Computed values

Within HSE06 on r2SCAN geometries, an O atom (bonded to 3 Ga; 3.14 Å from the defect) at interstitial H (charge +1; as a hydroxyl; nearest metals Ga at 2.2 Å, Ga at 2.4 Å, Ga at 2.5 Å, In at 2.9 Å and Ga at 3.3 Å) in amorphous In-Ga oxide (In:Ga = 1:2) (remark: such values missed their lab check; a learned potential made the glass) is found to have a NQCC C_Q for ¹⁷O of 6.32 MHz.

Within DFT (r2SCAN), a substitutional Ga impurity next to a substitutional Pt impurity (GaSi–PtSi) in diamond cubic Si [No. 227] (lowest-energy configuration for each charge state) is found to have a relaxation volume of the defect with charge +1, electron chemical potential at the VBM of 1.7 Å^3, an Ω_rel for q = +1 with EF at the conduction-band minimum of -1.1 Å^3, a formation energy shift per percent of tensile biaxial (001) strain, q = +1, at EF = EV of -13 meV/%, a strain derivative of the defect formation energy for uniaxial stress along [110] (tensile strain positive), charge state +1, EF at the VBM, minimum over defect orientations of -12 meV/% and an upper limit over orientations of the formation energy vs. tensile strain slope, uniaxial stress along [110], charge +1, Fermi energy at the valence band edge of -1 meV/%.

Within DFT (r2SCAN), an O atom (bonded to 1 In, 1 Ga and 1 Zn; 2.93 Å from the defect) at an O vacancy with one H 2.4 Å away (charge -1; as H on metal; the missing O was bonded to 1 In, 1 Ga and 2 Zn; the metals nearest to the vacant site are Zn at 1.5 Å, Zn at 1.6 Å, In at 2.0 Å, Ga at 3.0 Å and Ga at 3.6 Å) in In-Ga-Zn oxide (amorphous, 1:1:2 metal atomic ratio) (remark: such values missed their lab check; a learned potential made the glass; it may ionize in a larger cell; metals trap two of the electrons, and in HSE06 such forms are almost never as stable as charge +1; includes a lasting rearrangement of the glass) is found to have a NQCC C_Q for ¹⁷O of 4.22 MHz and a quadrupolar asymmetry of 0.23.

Os diffusion via vacancies in RuSi [No. 221] (starting from Os_Si + V_Si, lowest-energy pair with Os moved to the Ru site) was studied in DFT (r2SCAN) (remark: not checked against measurements; activation energies built on it missed their lab check), where its Em (3D) equals 2.13 eV and its highest saddle-point energy for solute jumps, relative to the most stable solute–vacancy pair equals 2.13 eV.

N diffusion along the coincidence interface of Ru(0001) with N-terminated TiN(111) (16:13 coincidence cell, rotation angle 13.9°, TiN strained by 0.3% and 0.3%) was studied in RPBE (remark: the same calculation in r2SCAN missed its lab check; an idealized interface; some host atoms leave their sites in the lowest form), where its diffusion activation energy along [2-1-10], including any defect formation equals 1.58 eV, its diffusion activation energy along [01-10], including any defect formation equals 1.58 eV, its activation energy difference relative to bulk diffusion, along the easiest direction equals 0.71 eV and its activation energy of the triple product sδD_gb minus that of bulk diffusion (easiest direction) equals -0.12 eV.

Within transition-state theory on r2SCAN+rVV10, the reaction O-AlMe2* + N2O → O-AlMe(OMe)* + N2 (oxidant's insertion; following O-H* + AlMe3 → O-AlMe2* + CH4; the grafted Al is bonded to one O and one OH of the surface) on OH-terminated α-Al2O3(0001) with a bridging-OH coverage of 15.3 per nm² (1.37 nm² slab cell) (remark: not checked against measurements) is found to have a log10 k (s⁻¹) for barrier crossing from the adsorbed state, 300 °C of -0.7 and a log10 k (s⁻¹) for barrier crossing from the adsorbed state, 400 °C of 1.1.

Within HSE06 ΔSCF, an O atom (bonded to 1 Al at 1.81 Å, 1 Ga at 1.97 Å and 1 In at 2.15 Å; 5.0 Å from the defect's centre; 0.2 Å into the amorphous Al2O3 from the interface) at an O vacancy (charge +2; at the interface) in a stack of Al2O3 on cation-terminated In0.5Ga0.5As(001) (remark: atoms' shifts narrowly missed their lab check; one small model of the interface; the alloy is an ordered stand-in; not converged with the cell's size) is found to have an O 1s core-electron binding energy shift (ΔCEBE), zeroed at the interior average of the amorphous Al2O3 film without the defect of -0.26 eV.

Ge replacing Zr next to Y replacing Zr (GeZr–YZr) in m-O2Zr (charge 0, spin 1/2, about C1 symmetry, nucleus: Zr with 7 O at 2.07 to 2.21 Å, 2.18 Å from the atom with the most spin) was studied in hybrid DFT (HSE06) (remark: a lower, rearranged state exists; the isotropic part is numerically unsure by about 3 MHz; the isotropic part lacks core polarization), where its ⁹¹Zr isotropic hyperfine coupling constant equals 6.04 MHz.

Hf replacing Ga (HfGa) in AlAs8Ga7 [No. 216] (ordered-alloy host, Wyckoff position 24g, coordinated by 4 As atoms (mean bond length 2.46 Å)) was studied in DFT (r2SCAN), where its Q_Bader(Hf), q = +1 equals 1.83 e and its Q_Bader(Hf), q = 0 equals 1.66 e.

The band of the symmetric C-H stretch of CH3 bonded to C (mixed with the antisymmetric C-H stretch of CH3 bonded to N; one mode per cell) at the reacting site after the step O-H* + (O)2Hf(NEtMe)2* → (O)3Hf(NEtMe)* + HNEtMe (earlier: Hf(NEtMe)4 binds at O-H and loses NEtMe as HNEtMe, then the grafted group loses NEtMe as HNEtMe to another O-H) on amorphous SiO2 slab bearing 4.1 OH per square nanometer of surface (lateral cell size 1.5 nm²) was studied in DFT-PBEsol (remark: not checked against measurements; one small patch, and a learned potential made the glass; the product may have lower forms; rough, from few k-points), where its sum of the two in-plane components of the infrared intensity per cell equals 9.7 km/mol.

Within DFT (r2SCAN), an interstitial Ag atom in organosilicate glass (SiCOH) with 25% CH2 bridges (EF = Eg/2 above the VBM) (remark: not checked against measurements; the glass is a bond-switching model) is found to have a lowest-energy charge state of 1 e.

The recoil ejection of HfS from the surface of monoclinic HfO2 (-111) surface, originally unterminated, in which S replaces O at 3.1 per square nanometre (one trajectory at a recoil energy of 17.27 eV, collective outward-normal kick to HfS including bridging ligands, 4 Hf-O, 1 Hf-S and 1 S-Hf surface bonds, Hf 1.48 Å below the highest atom, 1.31 nm² cell, 0 K) was studied in r2SCAN molecular dynamics (remark: may be off, as the trajectory didn't conserve energy well), where its potential energy gain after 140.83 fs equals 12.45 eV, its potential energy gain after 182.83 fs equals 13.78 eV, its potential energy gain after 245.82 fs equals 13.43 eV and its potential energy gain after 314.82 fs equals 13.77 eV.